gas-phase dissociative electron attachment e⁻ + Ir(NMe2) → Ir⁻ + NMe2 by PBE0-D3(BJ)//ωB97X-D3(BJ) (remark: not checked against measurements) → reaction threshold energy from thermochemistry at 0 K 1.31 eV